The (Al(Hf) + V(O)) complex in m-HfO2 (charge 0, spin 1/2, on the O site with 3 Hf at a mean 2.08 Å, about C1 symmetry, nucleus: O with 3 Hf at 2.06 to 2.10 Å, 2.1 Å from the atom with the most spin) was studied in HSE06, where its net p-electron spin within the atom's projector augmented-wave sphere equals 0.008 electrons.
Within HSE06, Ge on Al's site next to interstitial H in alpha-Al2O3 (R-3c) (charge +1, spin 1/2, about C1 symmetry, nucleus: O with 3 Al at 1.87 to 1.94 Å and 1 Ge at 2.14 Å, 2.14 Å from the atom with the most spin) (remark: this charge is never the stable one) is found to have a net p-electron spin within the atom's projector augmented-wave sphere of 0.064 electrons.